Calculated properties

F2 S1 Sn1 (No. 2) by r2SCAN+rVV10 → calculated Eg^dir 0.24 eV
bismuth nickel oxide Bi2Ni2O5 (No. 2) by r2SCAN+U+rVV10 → calculated Eg^dir 1.52 eV
indium aluminum titanium oxide InAl2TiO6 (No. 148) by r2SCAN+U → calculated Eg^dir 3.60 eV
Ba5 S4 Te1 (No. 166) by HSE06 hybrid DFT → calculated Eg^dir 2.56 eV
copper molybdenum oxide CuMoO4 (No. 63) by r2SCAN+U → calculated Eg^dir 1.11 eV
strontium cobalt nitride SrCoN (No. 139) by HSE06 hybrid DFT → calculated Eg^dir 0.73 eV
iron sulfide Fe2S3 (No. 36) by HSE06 hybrid DFT → calculated Eg^dir 1.79 eV
Na1 O6 Ru1 Sr1 Tc1 (No. 146) by HSE06 hybrid DFT → calculated Eg^dir 1.29 eV
B1 Lu1 Mn1 O5 (No. 14) by r2SCAN+U → calculated Eg^dir 2.48 eV
As2 Ba5 C1 (No. 122) by r2SCAN meta-GGA → calculated Eg^dir 0.15 eV
barium germanide Ba2Ge (No. 225) by HSE06 hybrid DFT → calculated Eg^dir 0.35 eV
Al6 Ca3 Ni4 O24 Y3 (No. 167) by r2SCAN meta-GGA → calculated Eg^dir 0.63 eV
Ge2 O6 Tc1 (No. 1) by HSE06 hybrid DFT → calculated Eg^dir 2.72 eV
tungsten molybdenum nitride W2MoN6 (No. 155) by HSE06 hybrid DFT → calculated Eg^dir 1.57 eV
hafnium tungsten oxide HfWO5 (No. 2) by HSE06+D3 → calculated Eg^dir 5.11 eV, D_calc 8.28 g/cm^3
ZnAlSiP3 (Cm) by LAK → calculated Eg^dir 2.13 eV
strontium zirconium niobium nitride SrZr2NbN5 (No. 63) by r2SCAN meta-GGA → calculated Eg^dir 0.35 eV
Zn3HfPN5 (P21/c) by r2SCAN+rVV10 → calculated Eg^dir 1.03 eV
sodium barium arsenide NaBaAs (No. 194) by HSEsol → calculated Eg^dir 1.30 eV, calculated fundamental gap including spin–orbit effects 1.01 eV, D_calc 4.44 g/cm^3, E_compound − E_competing phases 56 meV per atom
Au1 F3 Mn1 Sr2 Te2 (No. 166) by HSE06 hybrid DFT → calculated Eg^dir 1.56 eV
barium lutetium bismuth oxide Ba3Lu2Bi2O11 (No. 166) by r2SCANh → calculated Eg^dir 2.38 eV, D_calc 6.64 g/cm^3, E_compound − E_competing phases 323 meV per atom
CaZn3S4 (Pmn21) by r2SCAN meta-GGA → calculated Eg^dir 2.46 eV
AgVI3 (R3c) by r2SCAN+U+rVV10 → calculated Eg^dir 2.00 eV
barium calcium magnesium silicide Ba2CaMgSi2 (No. 26) by r2SCAN meta-GGA → calculated Eg^dir 0.55 eV
chalcopyrite CdSiAs2 (No. 122) by HSE06 hybrid DFT → calculated Eg^dir 1.44 eV, calculated fundamental gap including spin–orbit effects 1.39 eV [experiment: band gap = 1.52 eV, band gap = 1.55 eV (chalcopyrite, at Γ)]
C1 Cu3 F2 O12 Si4 (No. 2) by r2SCAN+U+rVV10 → calculated Eg^dir 2.34 eV
ZnIn2SiN4 (Pna21) by r2SCAN meta-GGA → calculated Eg^dir 1.21 eV
CsMn4AsS3 (Cmcm) by HSE06 hybrid DFT → calculated Eg^dir 2.71 eV, D_calc 3.86 g/cm^3, E_compound − E_competing phases 31 meV per atom
S6 Sb1 Sc1 Sn2 (No. 7) by HSE06+D3 → calculated Eg^dir 1.59 eV, D_calc 4.46 g/cm^3
KPF6 (R-3) by HSE06 hybrid DFT → calculated Eg^dir 10.08 eV
LiCa3RuO6 (R-3c) by HSE06 hybrid DFT → calculated Eg^dir 2.85 eV
F8 Ge1 Ir1 (No. 15) by r2SCAN+rVV10 → calculated Eg^dir 0.81 eV